- KBaCoH$_{6}$ in F-43m: r2SCAN shifted to the HSE06 gap static index of refraction (electronic only) 1.78, high-frequency dielectric constant 3.18, n(589 nm) 1.82, Abbe number 34, direct-transition absorption onset at α = 1 × 10⁴ cm⁻¹ 4.45 eV, computed absorption onset energy minus bandgap 0.15 eV
- GdYO$_{2}$ in R-3m: DFT (r2SCAN) number of electrons in occupied 2p states per O atom 4.9, E$_{F}$-referenced center of mass of the occupied O 2p partial DOS -5.12 eV
- Cs2CeCl6 (cesium cerium chloride) in P-3m1, no. 164: r2SCAN+rVV10 electron DOS effective mass 39 m0, electron effective density of states (Nc) at 300 K 6.1e+21 cm⁻³, spacing of the two lowest CBs 0.17 eV, hole effective mass 4.1 m0, DOS effective mass m*$_{DOS}$ (holes) 8.2 m0, effective density of states for holes at T = 300 K 5.9e+20 cm⁻³
- C$_{9}$H$_{10}$O$_{4}$ in P-1: r2SCAN+rVV10 m$_{n}$* at 25° to the bc-plane normal 1.7 m0, effective electron mass at 11° to the [01−1] direction 7.5 m0, effective electron mass at 9° to the [1−1−1] direction 12 m0
- Fr2TaSCl5 in I4mm: r2SCAN+rVV10 electron effective mass in the ab plane 1.6 m0, electron mass parallel to the c-axis 11 m0
- NaCl-type PaC: DFT (r2SCAN) absorption cross section per unit volume of a small sphere in water from 400 to 700 nm 15 μm²/μm³, absorption cross section per unit volume of a small sphere in water from 700 to 1350 nm 10 μm²/μm³
- YIr$_{4}$Si$_{2}$ in P4$_{2}$/mnm, 193Ir Mössbauer spectrum: DFT (r2SCAN) isomer shift (IS) at the Ir site relative to Ir metal -0.12 mm/s
- TaRhCu$_{4}$ in F-43m: DFT (r2SCAN) volume per atom 13 Å³/atom
- InSiTe$_{3}$ in P-31m: hybrid DFT (HSE06) computed E$_{gap}$ 0.9 eV
- La$_{2}$Rh$_{2}$Zn in Immm: DFT (r2SCAN) ΔE$_{f}$ -0.7 eV per atom
- SrLa$_{3}$Rh$_{4}$O$_{12}$ in Pm: DFT (r2SCAN) number of electrons in occupied 2p states per O atom 4.8, E$_{F}$-referenced center of mass of the occupied O 2p partial DOS -3.70 eV
- LiIr(SO$_{4}$)$_{2}$ in C2/m: DFT (r2SCAN) atomization energy per atom with SOC 4.44 eV per atom